Computed values

At the rev-vdW-DF2 on r²SCAN+rVV10 geometries level, the reaction Al-O + HF → Al-F + H-O of one molecule with one Al-O bond in a-Al2O3 (average of 3 typical bonds) (remark: the same calculation in r2SCAN+rVV10 missed its lab check on reaction energies; a learned potential made the glass; the search is unsure in glasses with a metal; many such bonds gave no path; at some sites the attacked bond doesn't fully break) shows a Δ_rE relative to the infinitely separated molecule and glass, negative if exoergic of 0.12 eV.
At the rev-vdW-DF2//r²SCAN+rVV10 level, the reaction O-[C3H9Si]* + HfCpCl3 → O-Hf(C5H5)Cl2* + [C3H9Si]Cl (HfCpCl3 = trichloro(cyclopentadienyl)hafnium) at a full inhibitor layer of (dimethylamino)trimethylsilane (bound by SiMe3(NMe2) + H* → SiC3H9* + C2H7N; 2.5 per nm²) on a-HfO2 with a surface OH coverage of 6.7 per nm² (1.19 nm² surface unit cell) (remark: not checked against measurements; one patch of a glass that a learned potential made) shows an overall energy change of reaction from isolated reactants to isolated products of 0.39 eV.
According to r²SCAN+rVV10//rev-vdW-DF2, the reaction TiCpCl3* + Al* → TiCpCl2* + AlCl* on Al-terminated Al3Ti(110) (remark: this method puts whole depositions too far uphill; may include the slab's own magnetism) has a reaction energy at infinite separation of the adsorbed species of -1.22 eV.
At the rev-vdW-DF2//r²SCAN+rVV10 level, the reaction N-H* + SiH(NMe2)3 → N-SiH(NMe2)2* + HNMe2 (SiH(NMe2)3 = tris(dimethylamino)silane) on amorphous Si3N4 with 4.3 NH2 and 4.3 NH per nm² (1.16 nm² cell) (remark: not checked against measurements; its edge-sharing tetrahedra may be unusually reactive; one patch of a glass that a learned potential made; the slab has a lower form) shows a reaction energy with the products still adsorbed, referenced to the separated reactants of -0.77 eV, an overall energy change of reaction from isolated reactants to isolated products of -0.65 eV and a by-product desorption energy of 0.13 eV.
At the RPBE//r²SCAN+rVV10 level, the ligand transfer F* + AlCl(CH3)2 → CH3* + AlFCl(CH3), which hands CH3 to a top Ga atom (originally bonded to 3 F and 2 O; already with 1 CH3 in place of as many F) on fluorinated β-Ga2O3 (010) surface with an F coverage of 11.6 nm⁻² (surface unit cell of 1.37 nm²) (remark: not checked against measurements; the ligand ends on another atom; the surface is metastable, as it has a lower form) shows a ΔE_r from isolated reactants to desorbed products of -1.17 eV.
According to optB88-vdW//rev-vdW-DF2, the reaction ScCp2Cl* + Al* → ScCp2* + AlCl* on Al/Sc-terminated Al3Sc(111) (remark: this method puts whole depositions too far uphill) has a reaction energy at infinite separation of the adsorbed species of 0.20 eV.
According to optB88-vdW//rev-vdW-DF2, the reaction of adsorbed PtF6 with adsorbed SiH3 to give adsorbed PtF5 and SiH3F on silicon-terminated PtSi(011) (lattice constants b < a < c) (remark: this method puts whole depositions too far uphill) has a reaction energy at infinite separation of the adsorbed species of -1.17 eV.
At the rev-vdW-DF2//r²SCAN+rVV10 level, the reaction RuO3(OH)* + H2 → RuHO2(OH)2* on AlN(0001), with NH2 on three in four of the top Al atoms and NH3 on the rest, carrying the product of N-H* + RuO4 → N-RuO3(OH)* (1.00 nm² surface unit cell) (remark: not checked against measurements; other bonds change too; the polar slab has an unscreened field; the reference surface relaxed to a lower form; the surface rearranged as it relaxed) shows a reaction energy with the products still adsorbed, referenced to the separated reactants of 0.59 eV.